Task: estimate the r²SCAN result for tetragonal LaPtCuGa<sub>2</sub> (P4/nmm).
Answer: density of electronic states at ε<sub>F</sub> 0.54 per eV per atom

Q: What does r²SCAN give for orthorhombic Ce<sub>2</sub>Al<sub>3</sub>Ge<sub>4</sub> (Cmce)?
A: The density of electronic states at ε<sub>F</sub> is 0.38 per eV per atom.

Task: estimate the r²SCAN result for tetragonal Pt<sub>2</sub>AgAu (P4mm).
Answer: density of electronic states at ε<sub>F</sub> 0.78 per eV per atom

Task: estimate the r²SCAN result for orthorhombic MgHfPt (Pnma).
Answer: density of electronic states at ε<sub>F</sub> 0.44 per eV per atom

Q: What does r²SCAN give for Nb2W6Mo3 (C2/m)?
A: The density of electronic states at ε<sub>F</sub> is 0.45 per eV per atom.

Task: estimate the r²SCAN result for La5Sn3P (P63/mcm).
Answer: density of electronic states at ε<sub>F</sub> 0.14 per eV per atom

Task: estimate the r²SCAN result for tetragonal Zr<sub>2</sub>NbFe<sub>5</sub>B<sub>2</sub> (P4/mbm).
Answer: density of electronic states at ε<sub>F</sub> 0.36 per eV per atom

Task: estimate the r²SCAN result for hexagonal Nb<sub>2</sub>InB (P6<sub>3</sub>/mmc).
Answer: density of electronic states at ε<sub>F</sub> 0.25 per eV per atom

Q: What does r²SCAN+U+rVV10 give for trigonal K<sub>3</sub>InCr<sub>2</sub>Cl<sub>9</sub> (P-3m1)?
A: The density of electronic states at ε<sub>F</sub> is 0.079 per eV per atom.

Task: estimate the r²SCAN result for tetragonal VPt<sub>9</sub>Sn<sub>2</sub> (P4/mmm).
Answer: density of electronic states at ε<sub>F</sub> 0.43 per eV per atom

Task: estimate the r²SCAN result for HfCoGa (P-62m).
Answer: density of electronic states at ε<sub>F</sub> 0.58 per eV per atom

Task: estimate the r²SCAN result for hexagonal CaPt<sub>2</sub>Cu<sub>3</sub> (P6/mmm).
Answer: density of electronic states at ε<sub>F</sub> 0.34 per eV per atom

Task: estimate the r²SCAN result for orthorhombic Sc<sub>5</sub>CoCu<sub>2</sub> (Pbam).
Answer: density of electronic states at ε<sub>F</sub> 0.79 per eV per atom

Q: What does r²SCAN give for orthorhombic La<sub>3</sub>PdGa<sub>10</sub> (Pmmm)?
A: The density of electronic states at ε<sub>F</sub> is 0.32 per eV per atom.

Task: estimate the r²SCAN result for orthorhombic Mg<sub>3</sub>Zr<sub>2</sub>Ti<sub>2</sub> (Cmmm).
Answer: density of electronic states at ε<sub>F</sub> 0.51 per eV per atom

Task: estimate the r²SCAN result for Tb9Sb5O5 (P4/n).
Answer: density of electronic states at ε<sub>F</sub> 0.23 per eV per atom

Q: What does r²SCAN give for HfZrCo2 (P4/mmm)?
A: The density of electronic states at ε<sub>F</sub> is 0.47 per eV per atom.

Q: What does r²SCAN give for orthorhombic YFe<sub>6</sub>Zn<sub>6</sub> (Immm)?
A: The density of electronic states at ε<sub>F</sub> is 0.63 per eV per atom.

Task: estimate the r²SCAN result for YPdAs2 (I4/mmm).
Answer: density of electronic states at ε<sub>F</sub> 0.64 per eV per atom

Task: estimate the r²SCAN+rVV10 result for rhombohedral CsK<sub>2</sub>Pt<sub>3</sub>P<sub>2</sub> (R-3m).
Answer: density of electronic states at ε<sub>F</sub> 0.60 per eV per atom

Q: What does r²SCAN give for monoclinic Co<sub>7</sub>Al<sub>3</sub> (C2/m)?
A: The density of electronic states at ε<sub>F</sub> is 0.51 per eV per atom.

Q: What does r²SCAN give for tetragonal TiPd<sub>4</sub>Zn<sub>2</sub>Sn (P4/mmm)?
A: The density of electronic states at ε<sub>F</sub> is 0.61 per eV per atom.

Q: What does r²SCAN give for monoclinic Ti<sub>2</sub>W<sub>3</sub>As<sub>4</sub> (Cm)?
A: The density of electronic states at ε<sub>F</sub> is 0.31 per eV per atom.

Task: estimate the r²SCAN result for Ba3InGe (Fmmm).
Answer: density of electronic states at ε<sub>F</sub> 0.57 per eV per atom